Calculated properties

LDA run on (110) Ba₂AuP surface [Fm-3m], d_slab = 11.0 Å finished: ionisation energy = 3.3 eV
r2SCAN+rVV10 run on (11-20) YAgOSe surface [R-3m], d_slab = 7.9 Å finished: ionisation energy = 5.3 eV
PBEsol run on SrCaMgAsSb [Cmc21], (100) surface, 4.5 Å film finished: ionisation energy = 3.5 eV
HLE16 run on (010) RaMg₂S₃ surface [Immm], d_slab = 7.8 Å finished: ionisation energy = 5.5 eV
HSE06 run on (11-20) Ba₂H₃I surface [P-3m1], d_slab = 11.1 Å finished: ionisation energy = 4.2 eV
HSE06 run on zinc tetracyanidoborate, atomically thin sheet finished: ionisation energy = 10.8 eV
LDA run on Pb5SnS6 [C2/m], (010) surface, 12.5 Å film finished: ionisation energy = 4.5 eV
rVV10 run on Y2GeCl2 [P-3m1], sheet, 2 layers finished: ionisation energy = 4.4 eV
r2SCAN+rVV10 run on PbAt₂ [R-3m], atomically thin sheet, 1L finished: ionisation energy = 6.1 eV
HSEsol run on (100) Ba₂Ca₂SbBiS surface [I4mm], d_slab = 5.2 Å finished: ionisation energy = 3.3 eV
r2SCAN+rVV10 run on (010) Ti₃Pt₂NiSi₃ surface [Imm2], d_slab = 12.2 Å finished: ionisation energy = 4.5 eV
HSE03 run on (010) Cu₂CdGeS₃Se surface [Cm], d_slab = 7.8 Å finished: ionisation energy = 6.3 eV
HISS run on (110) LiC₂HO₂ surface [P-1], d_slab = 8.9 Å finished: ionisation energy = 8.4 eV
rVV10 run on BiSF [Pnma], atomically thin sheet, 1L finished: ionisation energy = 6.1 eV
HSE06 run on (010) Cd₃ZnSe₃Te surface [Cm], d_slab = 10.7 Å finished: ionisation energy = 6.1 eV
r²SCAN run on (100) Lu₂TlF₇ surface [Cmmm], d_slab = 10.3 Å finished: ionisation energy = 8.1 eV
WC run on (010) lithium metatitanate surface [C2/c], d_slab = 8.6 Å finished: ionisation energy = 6.3 eV
LDA run on (110) Na₂LiRhH₆ surface [Fm-3m], d_slab = 10.2 Å finished: ionisation energy = 5.6 eV
PBEsol+D3 run on In₂PSb, thin film exposing the (110) face, around 9 angstroms thick, outermost phosphorus swapped out for nitrogen finished: ionisation energy = 4.6 eV
LDA run on (11-20) KClF₂ surface [R-3m], d_slab = 13.0 Å finished: ionisation energy = 6.5 eV
BEEF-vdW run on Pb₅SnSe₆ [Amm2], atomically thin sheet, 2 monolayers (remark: doubtful) finished: ionisation energy = 4.3 eV
r²SCAN run on (010) SrAuSbSe₃ surface [P2₁/m], d_slab = 8.0 Å finished: ionisation energy = 5.1 eV
r²SCAN run on SrBi2O6 [P-31m], (11-20) surface, 11.2 Å film finished: ionisation energy = 7.3 eV
r²SCAN run on WMoVSe₆ [Cm], atomically thin sheet, 1L finished: ionisation energy = 5.5 eV